Q: What does r2SCAN+rVV10 give for the nonpolar orthorhombic Hf0.5Zr0.5O2 (011) surface, space group Pbcn (with water at a chemical potential of -1.0 eV from a free molecule's energy at 0 K, lowest termination found) (remark: this method missed its lab check)?
A: The surface energy is 1.14 J/m².